DFT results

According to PBEsol, the band of the C-H stretch of CH bonded to two C and Mg (5 modes per cell) at the reacting site after the step O-SiMe3* + MgCp2 → O-Mg(C5H5)* + Si(C5H5)Me3 (earlier: SiMe3(NMe2) binds at O-H and loses NMe2 as HNMe2) on hydroxylated α-cristobalite SiO$_{2}$(101) (single silanols, 4.9 OH/nm²) (1.6 nm² supercell) (remark: not checked against measurements; the product may have lower forms; rough, from few k-points) has an IR intensity per cell summed over both in-plane directions of 6.2 km/mol.
According to harmonic transition-state theory on rev-vdW-DF2, the decomposition of surface-bound MoF$_{6}$ to surface-bound MoF$_{5}$ and F on Mo(110) with 23.2 coadsorbed B atoms per nm² (1.12 nm² surface supercell) (remark: this method missed its lab check on clean surfaces' barriers; only an estimate, as no saddle converged) has a log10 of the forward rate constant in s⁻¹ at 200 °C of 11.0, a log10 of the forward rate constant in s⁻¹ at 300 °C of 11.3, a log10 of the forward rate constant in s⁻¹ at 400 °C of 11.6 and a log10 of the reactive sticking coefficient at 300 °C of 0.0.
At the PBEsol level, antipolar orthorhombic (Pbca) HfO2 with Ca on 3.12% of the cation sites and Ta on 6.25% of the cation sites (stress-free, one quasi-random Hf29Ta2CaO64 cell) (remark: not checked against measurements) shows a relative energy (polar Pca2_1 phase = 0) of -16.7 meV per formula unit.
According to HSE06 at r2SCAN's lattice, C on Al's site next to Ga on Al's site in α-Al2O3 (R-3c) (charge +2, C1 symmetry, local vibrational mode: the 3rd highest of 3, mostly of atoms other than the defect's C) (remark: its lab check passed, but had no case like this) has a harmonic frequency of 1078 1/cm.
At the ωB97M-V//ωB97X-D3(BJ) level, the product-side complex on the gas-phase ligand-exchange pathway from Rh(CH$_{2}$CHCH$_{2}$)$_{3}$ + TiCl$_{4}$ to Rh(CH$_{2}$CHCH$_{2}$)$_{2}$Cl + Ti(CH$_{2}$CHCH$_{2}$)Cl$_{3}$ (calculated as a singlet) (remark: not checked against measurements) shows an enthalpy at 298 K with respect to the infinitely separated reactants of -37.2 kJ/mol.
According to r2SCAN+rVV10, Mg at the Rh(111)/bilayer graphene coincidence interface (0.81 nm² per solute atom, 13:16 coincidence of surface unit cells, 13.9° in-plane rotation, strain in graphene of -1.6% and -1.6%) (remark: not checked against measurements; an idealized interface, with no sites tried inside the graphene) has a segregation energy at the most stable site, relative to a substitutional site in bulk Rh (negative = favorable segregation) of -0.62 eV.
According to LDA on r2SCAN+rVV10 geometries, a slab model of the cubic HfO$_{2}$ (111) surface (Fm-3m, free-standing, 5 cation layers) (2 H$_{2}$O(ads) per side per cell, cell area 44 Å²) (remark: not checked against measurements; the film left that phase as it relaxed, and what it became depends on the search) has a surface excess energy per unit area relative to the parent crystal and gaseous H$_{2}$O at 0 K, averaged over both sides of -0.023 J m-2 and a ΔE vs. bulk m-phase (P21/c) and free H$_{2}$O at 0 K of 159.6 meV per cation.
According to LAK with a full core hole on r2SCAN geometries, an O atom (neighbours Ga at 1.91 Å (which has 4 O), Zn at 2.03 Å (4 O), Ga at 2.13 Å (5 O), Ga at 2.21 Å (5 O); 3.1 Å from the defect) at an O vacancy (charge +2; the missing O was bonded to 2 Ga and 1 Zn; nearest metals Zn at 2.2 Å, Ga at 2.4 Å, Ga at 2.9 Å, Zn at 3.3 Å and Ga at 3.3 Å) in Ga-Zn-O in the amorphous phase (Ga:Zn at. ratio 5:1) (remark: such values missed their lab check; a learned potential made the glass; includes a lasting rearrangement of the glass) has an O K-edge onset energy relative to that of the same atom in the defect-free cell of -0.16 eV and a ΔE$_{centroid}$ (O K-edge XAS, relative to the same atom without the defect) of -0.24 eV.
According to rev-vdW-DF2, the reaction Al(CH3)* + H* → Al* + CH4* on Al/Cu-terminated θ-CuAl2(101) (remark: this method puts whole depositions too far uphill) has an energy of reaction with all species adsorbed separately of -0.06 eV.
According to HSE06, a H–Li defect pair ($\mathrm{H_{i}}$–$\mathrm{Li_{Al}}$) in aluminum nitride (AlN) (charge 0, spin 1/2, about Cs symmetry, nucleus: N with 3 Al at 1.82 to 1.85 Å and 1 Li at 1.89 Å, 3.41 Å from the atom with the most spin, mean of 2 alike) has a ¹⁴N HFC principal value A$_{ii}$ (lowest in magnitude) of -0.03 MHz, a ¹⁴N HFC principal value A$_{ii}$ (second largest in magnitude) of -0.07 MHz, a ¹⁴N HFC tensor principal value of greatest magnitude of 4.04 MHz and a core spin-polarisation contribution to the ¹⁴N Fermi contact term of -1.26 MHz.
According to r2SCAN, an H atom (neighbours In at 1.73 Å (which has 6 O), In at 2.19 Å (5 O); nearest O at 2.33 and 2.50 Å) at an O vacancy with one H 2.8 Å away (charge -1; as H on metal; the missing O was bonded to 3 In; the metals nearest to the vacant site are In at 1.5 Å, In at 1.9 Å, In at 2.3 Å, In at 2.8 Å and In at 3.4 Å) in In-Zn-O in the amorphous phase (In:Zn at. ratio 5:1) (remark: such values missed their lab check, which had only other elements; a learned potential made the glass; metals trap two of the electrons, and in HSE06 such forms are almost never as stable as charge +1) has a C_Q(²H) of 0.072 MHz and a quadrupole asymmetry parameter η of 0.06.
According to r2SCAN+rVV10, a defect-free freestanding 1H-MoS$_{2}$ monolayer with one Br atom on it (at the top of the permeation barrier) (remark: bonds of the sheet break open; new bonds form within the sheet; the top may be in a higher spin state) has a frozen-sheet ν̃_harm of the highest guest mode of 298 1/cm, a 2nd highest harmonic normal-mode frequency of the guest with all host atoms fixed of 182 1/cm and a wavenumber of the guest's 3rd highest vibration in the harmonic approximation (sheet immobilized) of 113 1/cm.
According to RPBE on r2SCAN geometries, the recoil ejection of H from the surface of hydroxylated β-Ga2O3(010), with 5.8 terminal OH and 5.8 bridging OH per nm² (outward normal impulse on an outermost hydrogen atom bound to 1 surface oxygen atom, 1.37 nm² simulation cell at 0 K) (remark: not checked against measurements) has an energy cost of removing a neutral hydrogen atom with all atomic positions fixed of 5.22 eV.
According to HSE06 ΔSCF on r2SCAN geometries, a hydroxyl's O at an O vacancy holding two H (charge +2) in amorphous InGaZnO_x (In/Ga/Zn molar ratio 3/1/1) (remark: a learned potential made the glass; without the cell's charged background, about 0.2 eV higher per unit of positive charge; some sites include a lasting rearrangement of the glass) has an average O 1s chemical shift from the mean oxygen binding energy in the defect-free film (8 sites) of 1.47 eV, an O 1s chemical shift with respect to the average O 1s binding energy in the defect-free film, lowest of 8 sites of 0.52 eV and a maximum ΔE$_{B}$(O 1s) over 8 sites, referenced to the mean for O in the defect-free film of 2.02 eV.
At the r2SCAN+rVV10 level, the reaction La(SCH3)2* + Cl* → La vacancy + LaCl(SCH3)2(g) at a top La atom (originally bonded to 8 Cl) on LaCl3(10-10) (1.96 nm² cell) (remark: not checked against measurements) shows an etch product desorption energy of 5.76 eV.
At the RPBE//r2SCAN+rVV10 level, the reaction In(DME)* + 3 F* → In vacancy + InF3(DME)(g) (DME = 1,2-dimethoxyethane) at a top In atom (originally bonded to 6 F) on InF3(01-12) (1.17 nm² cell) (remark: not checked against measurements) shows an etch product desorption energy of 2.21 eV.
At the LDA level, polar orthorhombic HfO$_{2}$ (space group 29) with cation-site Ho at 12.5% and compensating O vacancies on 3.12% of the O sublattice (stress-free, one Hf$_{28}$Ho$_{4}$O$_{62}$ SQS, monodomain, 1 = long axis, 3 = polarization direction with fluorite as the nonpolar reference) (remark: not checked against measurements) shows a 33 component of the piezoelectric strain tensor d of -1.8 pm/V, a 31 component of the piezoelectric strain tensor d of 3.3 pm/V, a 32 component of the piezoelectric strain tensor d of -3.2 pm/V, a 15 component of the piezoelectric strain tensor d of 5.4 pm/V, a 24 component of the piezoelectric strain tensor d of 10.6 pm/V and a d$_{33}$,f of a substrate-clamped film along the c axis of -1.84 pm/V.
At the ωB97X-D3(BJ) level, the reactant complex of the gas-phase protolysis WBr5 + CH3SH → W(CH3S)Br4 + HBr (doublet) shows a hydrogen–bromine distance for the bond that the reaction forms of 2.91 angstrom and a Mayer bond order (MBO) of the H–Br bond created during the reaction of 0.00.
According to PBE0-D3(BJ)//ωB97X-D3(BJ), gaseous BMe2(tBu) (name: (tert-butyl)dimethylborane) has an ionization energy without geometry relaxation of 9.45 eV and an IP_ad of 8.50 eV.
According to ωB97X-D3(BJ), the transition state of the gas-phase reaction CoCp(CO)2 + SiH(OSiH3)3 → CoH(CO)2 + Si(OSiH3)3(cyclo[CHCHCHCHCH]) (triplet path; second reactant: a molecular model of a hydride; surface modeled: silica) has a breaking Co–C bond length of 2.17 angstrom, an order of the breaking cobalt-carbon bond from Mayer analysis of 0.77, a breaking Si–H bond length of 1.58 angstrom, an order of the breaking silicon-hydrogen bond from Mayer analysis of 0.57, an incipient Co–H bond distance of 1.65 angstrom and a Co–H Mayer bond order (forming bond) of 0.36.
According to PBE0-D3(BJ)/SMD//B3LYP-D4 with no outer waters and a literature proton hydration energy, the reaction [La(C$_{4}$H$_{5}$O$_{6}$)(H$_{2}$O)$_{7}$]²⁺ ⇌ [La(C$_{4}$H$_{4}$O$_{6}$)(H$_{2}$O)$_{7}$]⁺ + H⁺ in aqueous solution (ligand, in any protonation state: L-tartrate) (remark: the same calculation in ωB97M-V/SMD missed its lab check; the method's mean absolute error on like measurements is 4.1 log units) has an acid ionization constant (pK_a) at 25 °C of 1.4.
At the r2SCAN+rVV10 level, a single Bi atom adsorbed at an A-type, square-microfaceted step of Cu(111) (remark: this method missed its lab check on barriers) shows an energy barrier for adatom hops across the upper terrace of 0.046 eV, a ledge diffusion barrier, hopping at the foot of the step of 0.258 eV, a step-descent barrier by hopping, from the upper step edge of 0.623 eV, a Schwoebel barrier for hopping over the step edge (descent saddle less terrace saddle) of 0.504 eV, a step-edge exchange barrier for downward transport, referenced to the adatom at the upper edge of 0.231 eV and an ESB for descent by exchange (descent transition state relative to terrace transition state) of 0.112 eV.
According to HISS, substitutional Bi on the Hf site in hafnon (hafnium orthosilicate) (total spin moment of 1 μB in the 0 charge state and 0 μB in the -1 charge state) (remark: such values missed their lab check) has an E$_{em}$^vert (e⁻ capture, initial q = 0) of 4.56 eV, a vertical optical transition energy for electron ionization at q = -1 of 6.67 eV, a vertical PL energy, valence band hole captured by the defect at q = -1 of 1.54 eV and an E$_{opt}$ (vertical), hole photoionization to the valence band from charge 0 of 3.65 eV.
At the r2SCAN+rVV10//rev-vdW-DF2 level, the reaction Si3H8* → SiH3SiH2* + SiH3* on Si-terminated MnP-type RhSi(011) (axes b < a < c) precovered with 4.4 PF3 per nm² (1.58 nm² surface supercell) (remark: the same calculation in rev-vdW-DF2 missed its lab check on clean surfaces' barriers; an adsorbed state may be short-lived; only an estimate, as no saddle converged) shows a reverse reaction barrier with respect to separately adsorbed products of 1.53 eV.
According to PBEsol, C on Zn's site in zinc-blende ZnSe (F-43m) (neutral) (remark: from a small supercell, whose images affect the defect strongly) has an onsite force constant Φ$_{ii}$ of the carbon atom along any direction of 6.4 eV/Å².
At the r2SCAN level, substitutional Re on the Ga site in gallium(III) arsenide (GaAs) (q = 0) shows a mean QTAIM charge q(As) of 4 atoms 2.4 Å from the centre of the defect of -0.55 e and a mean QTAIM charge q(Ga) of 11 atoms 4.0 Å from the centre of the defect of 0.64 e.
According to LAK on r2SCAN geometries, an O atom (bonded to 4 In at 2.10 to 2.31 Å) in glassy In$_{2}$O$_{3}$ (pristine structure from quench run 6) (remark: such values missed their lab check; a learned potential made the glass) has a ¹⁷O quadrupole coupling C_Q (eQV_zz/h) of 1.92 MHz.
According to DD-RSH-CAM, substitutional Ca on the Ga site in gallium antimonide (GaSb) (remark: this method missed its lab check) has a maximum stable charge state of 0.00 e and a lowest charge state that is stable of -1 e.
According to ωB97M-V//ωB97X-D3(BJ), gaseous SnCl2(hfac) (name: dichloro(hexafluoroacetylacetonato)tin) (remark: not checked against measurements) has an electron affinity (adiabatic) of 4.28 eV.
At the HSE06 ΔSCF on r2SCAN geometries level, an O atom (neighbours Zn at 1.89 Å (which has 5 O), Zn at 1.98 Å (2 O), Zn at 2.01 Å (5 O), In at 2.16 Å (6 O); 3.8 Å from the defect) at an O vacancy holding one H (charge -1; as H on metal; the missing O was bonded to 5 Zn; nearest metals Zn at 1.8 Å, Zn at 1.9 Å, Zn at 2.1 Å, Zn at 2.2 Å and Zn at 2.3 Å) in In-Zn-O in the amorphous phase (In:Zn at. ratio 1:2) (remark: not checked against measurements; a learned potential made the glass; it may ionize in a larger cell; metals trap two of the electrons, and in HSE06 such forms are almost never as stable as charge +1; without the cell's charged background, about 0.2 eV higher per unit of positive charge) shows an O 1s binding energy relative to the average for oxygen in the defect-free film of -0.47 eV.
At the r2SCAN ΔSCF on r2SCAN+rVV10 geometries level, a C atom (bonded to H, N and 2 C; C-N 1.48 Å, C-C 1.52 to 1.53 Å) of intact adsorbed SiH3(NiPr2) on bare Ru(0001) (coverage 0.99 per nm²) (remark: not checked against measurements; at best metastable, as a reacted form is lower) shows a core-level C 1s binding-energy shift (relative to C bonded to H, N and 2 C in gaseous SiH3(NiPr2), 1.47, 1.53 and 1.53 Å from its heavy neighbours, after adding the adsorbate-free surface's work function) of -0.95 eV, an initial-state part of the C 1s shift (relative to C bonded to H, N and 2 C in gaseous SiH3(NiPr2), 1.47, 1.53 and 1.53 Å from its heavy neighbours, after adding the adsorbate-free surface's work function) of 1.25 eV and a final-state (screening) part of the C 1s shift (relative to C bonded to H, N and 2 C in gaseous SiH3(NiPr2), 1.47, 1.53 and 1.53 Å from its heavy neighbours, after adding the adsorbate-free surface's work function) of -2.20 eV.
At the PBEsol on HSE06 geometries level, a substitutional Cr dopant in cubic diamond (carbon) (charge 0, spin 1, about Td symmetry, nucleus: Cr with 12 C at 1.78 to 2.57 Å, part of the defect and with the most spin) shows an atomic spin population (Voronoi partitioning) of 1.803 electrons.